Calculated properties

cubic Cu in Fm-3m, Si impurity on the (100) surface, (9 -1 1) vicinal slab, no reconstruction, steps ∥ [011], terraces 11.4 Å across, 1 Si/7.6 Å of step, Si-for-Cu substitution in the surface layer at mid-terrace; DFT-PBEsol (remark: converged only to about 0.04 eV); work-function shift Δφ with respect to the clean surface 0.03 eV
cubic Mo in Im-3m, W impurity on the (110) surface, W terrace adatom, non-reconstructed (5 4 -1) slab, steps ∥ [1-11], 11.5 Å terraces, 8.1 Å of step per adatom; DFT-PBEsol (remark: converged only to about 0.04 eV); work-function shift Δφ with respect to the clean surface -0.33 eV
cubic Pt in Fm-3m, atomic H adsorbate on the (111)-oriented surface, H in a mid-terrace fcc site on unreconstructed vicinal (332), coordinated to 3 terrace Pt, close-packed B-type steps (triangular microfacet), terrace width 12.8 Å, one H per 8.3 Å of step; DFT-PBEsol (remark: converged only to about 0.04 eV); work-function shift Δφ with respect to the clean surface -0.02 eV
hexagonal Ru in P63/mmc, Au impurity on the (0001) surface, gold replacing a surface-layer ruthenium atom at the foot of a close-packed B step with a triangular microfacet, one solute per 8.1 Å of step, on unreconstructed vicinal (01-19) with terraces of mean width 10.5 Å separated by alternating A and B steps; DFT-PBEsol (remark: converged only to about 0.04 eV); work-function shift Δφ with respect to the clean surface 0.01 eV